First-principles data

* O$_{11}$V$_6$ (P-1): a learned potential, on slabs that it relaxed and DFT didn't area-weighted surface energy of the Wulff shape (MLIP-relaxed slabs, no DFT relaxation) 1.193 J m⁻², Wulff area fraction of the main facet family from slabs relaxed with a machine-learning potential but not with DFT 21 %, Wulff shape flatness (MLIP-relaxed slabs, no DFT relaxation) 1.07, equilibrium morphology elongation (slabs optimised with an ML potential, not with DFT) 1.29, sphericity Ψ of the Wulff construction from slabs optimized with a machine-learned interatomic potential and not with DFT 0.92
* YBO$_3$ (yttrium borate) (Pnma): r2SCAN calculated E$_g$^dir 5.52 eV
* Ti5Si3C (P63/mcm): r2SCAN net magnetic moment μ 0.0 μ_B/atom
* H$_5$Li$_2$Ni$_2$(001) surface (P4/mmm): RPBE RPBE adsorption energy of H 0.50 eV